Sc3In2N5 (space group C2/m), neutral N vacancy (next to 1 In and 5 Sc), 30-atom cell, from the pure elements by optB88-vdW (remark: doubtful: it includes the strain energy of another functional's geometry) => formation energy 3.48 eV
HfTi4C2N3 (space group Cm), neutral Ti vacancy (site 1 of 4), 30-atom cell, from the pure elements by PET-OMat-S (machine-learned potential) => formation energy 4.57 eV
Y2ScAlN4 (space group R3m), neutral Sc vacancy, 32-atom cell, from the pure elements by DFT (PBEsol) (remark: doubtful) => formation energy 9.58 eV
CsKTl2O2 (space group P-1), neutral Cs interstitial, 36-atom cell, from the pure elements by r2SCAN+SOC (remark: doubtful: it includes the strain energy of another functional's geometry) => formation energy 1.53 eV
GeSi3 (space group R-3m), neutral V_Si center (next to 4 Si), 32-atom supercell, Ge-rich conditions by DFT (PBE) => formation energy 3.10 eV
ZnSnO3 (space group R32), neutral V_Zn center, pure-element reservoirs, 40-atom supercell by TPSS (remark: doubtful: it includes the strain energy of another functional's geometry) => formation energy 5.84 eV
TaSiC2 (space group P3m1), neutral Si vacancy (site 1 of 2), under +1.5% of biaxial strain in the (0001) plane (on the ordered crystal's own axes), 32-atom cell, from the pure elements by DFT (PBE) => formation energy 5.50 eV
In5GaSe6, neutral Ga_Se center (site 5 of 6) in a sheet, pure-element reservoirs, 36-atom supercell by DFT-LDA (remark: doubtful: it includes the strain energy of another functional's geometry) => formation energy 2.88 eV
Ge2SbAsTe5 (space group P3m1), neutral Sb_i center, pure-element reservoirs, 36-atom supercell by rev-vdW-DF2 => formation energy 1.62 eV
LiAlSe2 (space group R-3m), neutral V_Al center, pure-element reservoirs, 28-atom supercell by DFT (PBEsol) (remark: doubtful: it includes the strain energy of another functional's geometry) => formation energy 4.46 eV
luzonite-type In3GaAs4 (space group P-43m), neutral V_In center, pure-element reservoirs, 32-atom supercell by DFT-LDA => formation energy 3.26 eV
ReNCl4 (space group I4), neutral Cl_N center, pure-element reservoirs, 24-atom supercell by DFT (PBE) (remark: doubtful: it includes the strain energy of another functional's geometry) => formation energy -0.52 eV
PtZn2 (space group Fm-3m), neutral V_Pt center, 24-atom supercell, Zn-rich conditions by PET-OMat-S (machine-learned potential) => formation energy 0.65 eV
Ag2InGaS4 (space group I-4), neutral In vacancy, 32-atom cell, from the pure elements by SCAN (remark: doubtful: it includes the strain energy of another functional's geometry) => formation energy 4.78 eV
Ru, neutral V_Ru center, pure-element reservoirs, 36-atom supercell by SevenNet-l3i5 (machine-learned potential) => formation energy 1.61 eV
GaAlB2N4 (space group P3m1), neutral B_Ga center, pure-element reservoirs, 32-atom supercell by DFT (PBE) (remark: doubtful: it includes the strain energy of another functional's geometry) => formation energy -2.71 eV
MgAg (space group R-3m), neutral Ag_Mg center, 32-atom supercell, Mg-rich conditions by DFT (PBE) (remark: doubtful: it includes the strain energy of another functional's geometry) => formation energy 0.01 eV
Mo2S3Se (space group P-3m1), neutral Se_S center (site 2 of 3), pure-element reservoirs, 36-atom supercell by PET-OMat-S+D3(BJ) (machine-learned potential) => formation energy 0.47 eV
Sn4S7Se (space group P1), neutral Se_Sn center (site 3 of 4), pure-element reservoirs, 24-atom supercell by SevenNet-l3i5+D3(BJ) (machine-learned potential) => formation energy 2.50 eV
WMoS3Se (space group P3m1), neutral S_Mo center, pure-element reservoirs, 24-atom supercell by PET-OMat-S+D3(BJ) (machine-learned potential) => formation energy 5.36 eV
TiSnSe4 (space group P-3m1), neutral Ti-on-Sn antisite, 24-atom cell, from the pure elements by PBE+D3(BJ) => formation energy -1.86 eV
YScCo4B4 (space group P4/mmm), neutral Y_Co center, pure-element reservoirs, 40-atom supercell by r2SCAN meta-GGA => formation energy 5.48 eV
Ag3Cu5O4 (space group P2/m), neutral V_Ag center (site 2 of 3), pure-element reservoirs, 24-atom supercell by PBE+D3 (remark: doubtful: it includes the strain energy of another functional's geometry) => formation energy 1.20 eV
w-BN (space group P6_3mc), neutral H_i center, 36-atom supercell, B-rich conditions by SevenNet-0 (machine-learned potential) => formation energy 1.53 eV
Ti2Mo2C3 (space group R3m), neutral Mo-on-Ti antisite (site 2 of 2), 28-atom cell, from the pure elements by DFT-LDA (remark: doubtful: it includes the strain energy of another functional's geometry) => formation energy 1.01 eV
Ti3HfCN3 (space group R3m), neutral V_Hf center, pure-element reservoirs, 32-atom supercell by DFT (PBE) => formation energy 4.64 eV
MoSi2C3 (space group P3m1), neutral V_C center (site 5 of 6), pure-element reservoirs, 48-atom supercell by DFT-LDA (remark: doubtful: it includes the strain energy of another functional's geometry) => formation energy 0.51 eV
InGa4AlN6 (space group P3m1), neutral Ga vacancy (site 4 of 4), 36-atom cell, from the pure elements by DFT (PBE) (remark: doubtful: it includes the strain energy of another functional's geometry) => formation energy 7.44 eV
LiRuGa4 (space group P4/mmm), neutral V_Li center, pure-element reservoirs, 24-atom supercell by MACE-MPA-0 (machine-learned potential) => formation energy 0.91 eV
KMgScN2 (space group P-4m2), neutral Mg vacancy, 40-atom cell, from the pure elements by r2SCAN meta-GGA => formation energy 4.75 eV
AlGa3As4 (space group Pm-3m), neutral As-on-Al antisite, 32-atom cell, from the pure elements by PET-OMat-S (machine-learned potential) => formation energy 0.69 eV
Ge2CO2 (space group I-4m2), neutral Ge vacancy, 25-atom cell, from the pure elements by PBE+D3(BJ) => formation energy 7.97 eV